Simulation summary

Task: estimate the B2GP-PLYP-D3(BJ)//ωB97X-D3(BJ) result for gaseous Cr(C2Me2)(CO)4 (name: (2-butyne)tetracarbonylchromium) (remark: not checked against measurements).
Answer: ionisation energy (vertical) 8.20 eV and adiabatic IP 8.15 eV

Q: What does PBEsol on rescaled r2SCAN geometries give for a free-standing (110) slab, 1.86 nm thick, of cubic CoSi (P213) (36 atomic planes, top and bottom surfaces Si-terminated, each truncated 0.58 Å outside the adjacent Co/Si plane, at 300 K with current in the [001] direction) (remark: not checked against measurements; functionals differ widely on its moments)?
A: The ballistic conductance normalised to width is 5.19 G₀/nm, the G_ballistic/A is 0.216 ×10¹⁵ S/m², the ballistic conductance per area normalized to the bulk value is 2.86, the fraction of bulk conductivity at the same constant scattering time is 2.32 and the majority-spin fraction of the ballistic conductance is 56 %.

Q: What does PBEsol ΔSCF on r2SCAN+rVV10 geometries give for a surface Si atom (bonded to 3 N, and to F of the adsorbate; 0.3 Å below the adsorbate-free surface's top heavy atom; one of 3 alike) beside the adsorbed product of the step WF5* → WF4* + F* (earlier: WF6 dissociates at its bond to F) on pristine β-Si3N4(0001) (at a coverage of 0.67/nm²) (remark: its lab check passed, but had no case like this; the surface is metastable, as it has a lower form; the product may have lower forms)?
A: The binding energy Eb of the silicon 2p3/2 level with respect to the vacuum level of the surface without adsorbates (calibrated to one measured line) is 107.94 eV and the Si 2p3/2 binding energy shift relative to the substrate peak is 1.21 eV.

Task: estimate the HISS result for Al on Ga's site next to a vacancy of Ga in wurtzite GaN (P63mc) (net spin 3 μB at charge 0 and 2 μB at charge -1) (remark: the spin is unsure).
Answer: configuration-coordinate difference ΔQ between the q = 0 and q = -1 equilibrium geometries 1.83 amu^½ Å and maximum displacement of any atom between the q = 0 and q = -1 geometries 0.12 angstrom

Task: estimate the DD-PBE0 on HSE06 geometries result for a defect pair of C at the O position and Nb at the Hf position in baddeleyite-type HfO2 (charge -2, spin 1/2, on the O site with 4 Hf at a mean 2.20 Å, about C1 symmetry, nucleus: Nb with 1 C at 1.99 Å and 6 O at 2.10 to 2.36 Å, part of the defect and with the most spin) (remark: transition-metal guests' couplings missed their lab check; the orbital term is left out, and may be large).
Answer: anisotropic hyperfine constant b of ⁹³Nb (A∥ = a + 2b) -94.1 MHz

Q: What does HSE06 give for a defect pair of a P-on-In antisite and a P-on-In antisite in cubic InP (F-43m) (charge -1, spin 1/2, about C1 symmetry, nucleus: In with 4 P at 2.55 to 2.58 Å, 4.41 Å from the atom with the most spin) (remark: this charge is never the stable one; the isotropic part lacks core polarization)?
A: The A(¹¹⁵In) principal value (smallest in magnitude) is 93.5 MHz, the indium-115 hyperfine tensor eigenvalue with the second-largest absolute value is 96.7 MHz and the principal ¹¹⁵In hyperfine coupling constant of largest magnitude is 119 MHz.

Q: What does HSE06 give for Si at the site of an aluminum dangling bond with three N neighbours, near the interface of Si3N4 grown on the polar faces of Al0.25Ga0.75N (0.7 Å from interface 1 on the Al0.25Ga0.75N side, metal-face Al0.25Ga0.75N(0001) in contact with Si3N4) (remark: one site in one model; the defect moves or rebonds away from this site)?
A: The spin-only total magnetic moment of the supercell, charge state +2 is 0.00 μ_B, the Si–N bond length, the shortest bond of the Si atom, in charge state +2 is 1.767 angstrom and the IAO partial charge on Si (charge state +2) is 1.46 e.

Q: What does r2SCAN give for Au diffusion along the Σ5 (210)[001] symmetric tilt grain boundary in fcc Rh (remark: this method missed its lab check)?
A: The Q ∥ [001] (incl. any defect formation) is 2.58 eV, the Q ∥ [1-20] (incl. any defect formation) is 2.75 eV, the minimum activation energy over directions, referenced to bulk diffusion is -0.86 eV and the Qgb,min − Q_bulk + E_seg is -1.64 eV.

Q: What does r2SCAN molecular dynamics give for one impact of a neutral 35 eV Ar atom on amorphous Al2O3 with fluorine, reconstructed (θ = 0°, impact point 0.1 Å from the uppermost Al atom, impact parameter 0.84 Å to an F at +1.3 Å and 0.10 Å to an Al at 0 Å relative to the top, Ts = 0 K, depth positive below the highest host atom, negative above) (remark: one trajectory, not a mean; a learned potential made the glass)?
A: The kinetic energy of the substrate at t = 31.2 fs is 18.71 eV, the kinetic energy of the substrate at t = 46.4 fs is 21.50 eV, the kinetic energy of the substrate at t = 66.8 fs is 16.88 eV, the kinetic energy of the substrate at t = 93.5 fs is 14.97 eV, the kinetic energy of the substrate at t = 118.8 fs is 15.58 eV and the kinetic energy of the substrate at t = 142.5 fs is 14.35 eV.

Task: estimate the HSE06 on r2SCAN geometries result for an O atom (bonded to 4 Zn at 1.83 to 2.02 Å) in amorphous gallium zinc oxide with an atomic Ga:Zn ratio of 1:5 (melt-quench model no. 7, without defects) (remark: such values missed their lab check; a learned potential made the glass; the sign means little, as η is near 1).
Answer: ¹⁷O NMR quadrupolar coupling parameter C_Q -1.63 MHz

Task: estimate the RPBE//rev-vdW-DF2 result for Ru(PhEt)(chd) adsorbed on Ru(10-15) precovered with 5.9 O per nm² (1.69 nm² cell, PhEt: ethylbenzene, chd: 1,3-cyclohexadiene) (remark: the same calculation in rev-vdW-DF2 missed its lab check on clean surfaces; a bond is so stretched that an adsorbate may be little more than its pieces; the layer rearranges into a higher form than its reference, and a lower one may exist; an adsorbate's ring lies on the surface, and has nearly left its metal; an adsorbed state may be short-lived; the search may have missed a lower arrangement of the layer).
Answer: adsorption energy penalty vs. the clean surface (positive = weaker binding) 2.66 eV

Task: estimate the r2SCAN result for an O atom (bonded to 2 Ga and 1 Zn; 2.74 Å from the defect) at interstitial H (charge +1; as a hydroxyl; nearest metals Ga at 2.4 Å, Ga at 2.4 Å, Ga at 2.4 Å, Ga at 2.5 Å and Ga at 2.9 Å) in amorphous gallium zinc oxide with an atomic Ga:Zn ratio of 5:1 (remark: such values missed their lab check; a learned potential made the glass).
Answer: ¹⁷O NMR quadrupolar coupling parameter C_Q 3.71 MHz and electric field gradient asymmetry parameter 0.84

Task: estimate the HISS result for a Ga vacancy near the interface of SiO2 on GaN(1-100) (0.6 Å into the GaN from interface 2, at a site bonded to 3 N + 1 O) (remark: one site in one model; shallow levels aren't counted; includes a wider rearrangement of the stack; the carrier is trapped on other atoms nearby).
Answer: most stable defect charge state with the Fermi energy at the valence-band maximum of GaN 3 e and favored charge state under n-type-limit conditions, EF = EC of GaN -3 e

Q: What does PBEsol give for the band of the symmetric N-C stretch of CH3 bonded to N (3 modes per cell) at the reacting site after the step Zn-O-H* + Hf(NMe2)4 → Zn-O-Hf(NMe2)3* + HNMe2 (earlier: ZnMe2 binds at O-H and loses Me as CH4, then H2O replaces the grafted group's Me with OH, releasing CH4) on α-cristobalite SiO2(101) slab bearing 4.9 single silanols (≡Si-OH) per square nanometer of surface (simulation cell of 1.6 nm²) (remark: the product may have lower forms)?
A: The average interatomic distance in the bonds that stretch is 1.454 angstrom.

Q: What does rev-vdW-DF2 + harmonic transition-state theory give for inward transport of silicon atoms at the (111)-oriented platinum surface (from the most stable adsorbed state of Si to its most stable absorbed state at depth ≤ 2.15 Å, at 2.1 atoms/nm²) (remark: not checked against measurements; a lower route may have been missed; the saddle leads to a state with a displaced host atom)?
A: The log₁₀(k/s⁻¹) at 200 °C is 2.6, the log₁₀(k/s⁻¹) at 300 °C is 4.3 and the log₁₀(k/s⁻¹) at 400 °C is 5.5.

Q: What does r2SCAN give for cubic GaSb (F-43m) (under uniaxial compression along [111], all other stress components relaxed)?
A: The stored elastic energy at 12% strain in compression is 138.1 meV per atom and the stored elastic energy at 14% strain in compression is 187.1 meV per atom.

Q: What does rev-vdW-DF2//r2SCAN+rVV10 give for the reaction SnH3* + H* → SnH2* + H2(g) (elimination from an adsorbed fragment; the group's H leaves with the other site's H) at the two atoms of one dimer (Si-SnH3 and Si-H) on silicon (001)-2x1 passivated with hydrogen except at the sites involved (simulation cell of area 2.36 nm²) (remark: not checked against measurements)?
A: The reaction energy at the most stable site found, to the separated products is 0.97 eV.

Task: estimate the transition-state theory on RPBE with r2SCAN+rVV10's prefactor result for one adsorbed Co atom on an Ag(100) substrate (remark: the same calculation in r2SCAN+rVV10 missed its lab check on barriers).
Answer: jump rate per path along the easiest diffusion direction at 25 °C 170 s⁻¹, jump rate per path along the easiest diffusion direction at 100 °C 20000 s⁻¹, jump rate per path along the easiest diffusion direction at 250 °C 4.7e+06 s⁻¹ and jump rate per path along the easiest diffusion direction at 400 °C 9.6e+07 s⁻¹

Task: estimate the LAK on r2SCAN geometries result for an O atom (bonded to 2 Ga and 2 Zn; 3.10 Å from the defect) at interstitial H (charge -1; as a hydroxyl; nearest metals Zn at 2.5 Å, Zn at 2.6 Å, Ga at 2.7 Å, Zn at 2.7 Å and Ga at 2.7 Å) in amorphous gallium zinc oxide with an atomic Ga:Zn ratio of 1:2 (remark: such values missed their lab check; a learned potential made the glass; metals trap two of the electrons, and in HSE06 such forms are almost never as stable as charge +1; includes a lasting rearrangement of the glass).
Answer: ¹⁷O NMR quadrupolar coupling parameter C_Q 3.93 MHz

Q: What does HSE06 give for Ti on La's site in rhombohedral LaAlO3 (R-3c) (remark: this method missed its lab check on levels)?
A: The photoluminescence linewidth at 300 K for recombination of a conduction-band electron with the defect in charge state +1 is 0.78 eV.

Q: What does PBEsol on r2SCAN geometries give for a Cr interstitial in hexagonal Hf (P63/mmc) (remark: not checked against measurements)?
A: The dissolution energy of Cr, referenced to bulk Cr is 2.57 eV.

Q: What does PBEsol give for the band of the antisymmetric N-H stretch of weakly hydrogen-bonded NH2 bonded to Hf (one mode per cell) at the reacting site before the step N-H* + N-Hf(NH2)3* → (N)2Hf(NH2)2* + NH3 (earlier: HfCl4 binds at N-H and loses Cl as HCl, then NH3 replaces the grafted group's Cl with NH2, releasing HCl (three times)) on AlN(10-10) fully covered with Al–NH2 and N–H groups (one adsorbate per top-layer Al or N) (simulation cell of 0.9 nm²) (remark: another conformer than in r2SCAN+rVV10)?
A: The harmonic vibrational frequency is 3449 cm-1.

Q: What does HSE06 on r2SCAN geometries give for an O atom (bonded to 2 In and 2 Zn at 1.89 to 2.15 Å) in amorphous indium zinc oxide with an atomic In:Zn ratio of 1:2 (melt-quench model no. 7, without defects) (remark: such values missed their lab check; a learned potential made the glass)?
A: The ¹⁷O NMR quadrupolar coupling parameter C_Q is -1.83 MHz.

Q: What does rev-vdW-DF2 give for the reaction TaCp(NH)(CO)2* → TaCp(CO)2* + NH* on N-terminated ε-TaN(10-11) (remark: this method puts whole depositions too far uphill; a pose with a barely broken bond is lower)?
A: The surface reaction energy ΔE, each adsorbate in its own cell is -0.22 eV.

Task: estimate the DD-RSH-CAM result for a C interstitial in rhombohedral MoS2 (remark: a lower state may be missing; this method missed its lab check).
Answer: most positive stable charge state 0.00 e and lowest stable charge state -2 e

Q: What does transition-state theory on rev-vdW-DF2 on r2SCAN+rVV10 geometries give for one He atom on free-standing pristine monolayer 1H-MoTe2 (remark: not checked against measurements; rough, by a factor of ten or more; no tunnelling)?
A: The log10 k (through-sheet barrier-crossing rate k in s⁻¹ per opening, from gas at 1 bar, 25 °C) is -56.3 and the log10 k (through-sheet barrier-crossing rate k in s⁻¹ per opening, from gas at 1 bar, 400 °C) is -21.2.

Task: estimate the r2SCAN with HSE06 band edges result for Er on Ca's site in CaF2 (Fm-3m) (with the pure elements as reservoirs) (remark: the guest's 4f shell is frozen; not checked against measurements).
Answer: defect formation enthalpy with the Fermi energy at midgap -1.69 eV and stable charge state q at midgap EF 1 e

Q: What does ωB97M-V/SMD//B3LYP-D4 with 12 explicit outer waters give for the acid dissociation [Ba(C4H4O6)(H2O)6] ⇌ [Ba(C4H4O6)(OH)(H2O)5]⁻ + H⁺ in water (ligand, in any protonation state: L-tartrate) (remark: this method missed its lab check; the method's mean absolute error on like measurements is 1.6 log units)?
A: The pKa (25 °C) is 17.7 and the ΔG°_rxn(25 °C) is 101.3 kJ/mol.

Q: What does HSE06 on r2SCAN geometries give for a Ga atom (bonded to 5 O; 2.91 Å from the defect) at interstitial H (charge -1; as a hydroxyl; nearest metals Zn at 2.5 Å, Zn at 2.5 Å, Ga at 2.6 Å, Ga at 2.6 Å and Ga at 2.9 Å) in a-InGaZnO (In:Ga:Zn = 1:2:1) (remark: such values missed their lab check; a learned potential made the glass; metals trap two of the electrons, and in HSE06 such forms are almost never as stable as charge +1; includes a lasting rearrangement of the glass)?
A: The C_Q(⁷¹Ga) is 21.0 MHz.

Q: What does HSE06 on r2SCAN geometries give for the zinc vacancy at the mixed (a+c) threading dislocation in hexagonal ZnO (P63mc) (1/3⟨11-23⟩ dislocation on (1-100), line parallel to [0001], energetically preferred core among those found, defect–defect distance along the line 10.4 Å) (remark: the same calculation in r2SCAN missed its lab check in Si; may not be converged with the cell's size)?
A: The defect–dislocation binding energy at midgap EF, q = 0 at the core and q = -2 in the bulk, positive for attraction is 3.03 eV, the binding energy to the dislocation in charge state 0 (positive = attractive) is 3.99 eV, the binding energy to the dislocation in charge state -1 (positive = attractive) is 2.79 eV and the binding energy to the dislocation in charge state -2 (positive = attractive) is 2.10 eV.

Task: estimate the harmonic transition-state theory on RPBE//rev-vdW-DF2 result for the CH3CH(CH3)NH2* → CH3CH(CH3)NH* + H* step on the (101) face of Al/Cu-terminated θ-CuAl2.
Answer: lg(k_fwd/s⁻¹) at 200 °C 2.8, lg(k_fwd/s⁻¹) at 300 °C 4.6, lg(k_fwd/s⁻¹) at 400 °C 5.9, log10(k_rev/s⁻¹) at 300 °C, per site at unit coverages 2.6 and log10 of the reactive sticking coefficient at 300 °C -8.5

Task: estimate the r2SCAN result for the recoil ejection of Ga from the surface of clean (110) surface of GaP (outward normal impulse on the gallium atom, bound to the surface via 3 phosphorus neighbors and recessed 0.60 Å from the highest atom, 1.25 nm² simulation cell at 0 K).
Answer: mean length of its Ga–P bonds with the surface prior to the kick 2.31 angstrom, net Bader charge of the kicked gallium atom prior to recoil 0.79 e and mean Bader charge on the bonded P neighbors before the kick -0.79 e